Within DFT (r2SCAN), hexagonal neodymium nickel aluminum sulfide (Nd3NiAlS7) (space group P6_3) is found to have a one-dimensional rms displacement of Nd atoms at 0 K of 0.037 Å, a one-dimensional rms displacement of Ni atoms at 0 K of 0.047 Å, a one-dimensional rms displacement of Al atoms at 0 K of 0.051 Å and a one-dimensional rms displacement of S atoms at 0 K of 0.051 Å. Within DFT (r2SCAN), tetragonal barium strontium gold oxide (BaSr4Au2O8) (space group I4/mmm) (at T = 600 K) is found to have a cutoff frequency for 50% of the phonon heat transport in 100 nm grains of 62 1/cm and a cutoff frequency for 90% of the phonon heat transport in 100 nm grains of 287 1/cm. Within r²SCAN+rVV10, AuBr (space group P42/ncm) (remark: without LO-TO splitting) is found to have a highest-frequency Γ mode without LO–TO splitting of 244 1/cm. Within r²SCAN + SOC, negative charge carriers (e⁻) in olivine-type Ca2SiS4 is found to have a maximum power factor per unit relaxation time (PF/τ) at room temperature of 8.7 ×10¹⁰ W/(m K² s), a maximum power factor per unit relaxation time (PF/τ) at 600 K of 17 ×10¹⁰ W/(m K² s) and a maximum power factor per unit relaxation time (PF/τ) at 900 K of 25 ×10¹⁰ W/(m K² s). rhombohedral potassium lutetium sulfide (KLuS2) (space group R-3m) (at T = 600 K) was studied in DFT (r2SCAN), where its single-grain lattice thermal conductivity κl (a axis, 100 nm grain) equals 2.3 W/(m K), its intragranular κ_lat along the b axis (grain size 100 nm) equals 2.3 W/(m K) and its c-axis lattice thermal conductivity of a single 100 nm grain equals 0.91 W/(m K). KBe2B3O7 (space group C2/c) was studied in DFT (r2SCAN), where its average phonon frequency of the K atoms equals 134 1/cm, its average phonon frequency of the Be atoms equals 674 1/cm, its average phonon frequency of the B atoms equals 923 1/cm and its average phonon frequency of the O atoms equals 551 1/cm. bcc Mg was studied in DFT (r2SCAN), where its Tc (μ* = 0.10) equals 0.26 K and its Tc (μ* = 0.16) equals 0.00 K. Within r²SCAN+rVV10 and r²SCAN, orthorhombic ordered Cd0.5Zn0.5Se (space group Pmn2_1) is found to have a longitudinal piezoelectric e constant maximised over direction of 0.27 C m⁻², a max. longitudinal piezo coefficient d of 4.6 pC/N, a maximum shear piezoelectric coefficient d of 7.1 pC/N, an absolute value of the hydrostatic piezoelectric charge coefficient of 0.0 pC/N, a longitudinal g_max of 51.6 mV m/N and a largest electromechanical coupling k_t² of 0.8 %. trigonal titanium oxide (Ti6O) (space group P-31m) was studied in DFT (r2SCAN), where its √⟨u_c²⟩ of Ti at 298 K equals 0.069 Å, its u_rms,⊥c(Ti, 298 K) equals 0.073 Å, its √⟨u_c²⟩ of O at 298 K equals 0.065 Å and its u_rms,⊥c(O, 298 K) equals 0.072 Å. monoclinic rubidium thallium palladium oxide (Rb2Tl2PdO6) (space group C2/m) (at T = 600 K) was studied in DFT (r2SCAN), where its cutoff frequency for 50% of the phonon heat transport in 100 nm grains equals 52 1/cm and its cutoff frequency for 90% of the phonon heat transport in 100 nm grains equals 225 1/cm. Hole transport in triclinic CaSb2F12 (space group P-1) was studied in HSE06 + SOC (remark: The holes are so heavy that they may hop rather than move in bands, which the calculation assumes), where its Seebeck coefficient (1e+18 cm⁻³ doping, 600 K) equals 922 uV/K, its Seebeck coefficient (1e+19 cm⁻³ doping, 600 K) equals 723 uV/K, its Seebeck coefficient (1e+20 cm⁻³ doping, 600 K) equals 525 uV/K and its Seebeck coefficient (1e+21 cm⁻³ doping, 600 K) equals 327 uV/K. monoclinic Tl2CuAsO4 (space group P2_1) was studied in DFT (r2SCAN), where its conduction-band Fröhlich electron–phonon coupling constant equals 3.36, its polaron binding energy E_pol (electron) equals 85 meV, its effective mass of the electron polaron equals 1.8 mₑ, its hole polaron coupling constant (Froehlich alpha) equals 7.72 and its average longitudinal optical (LO) phonon energy equals 24 meV.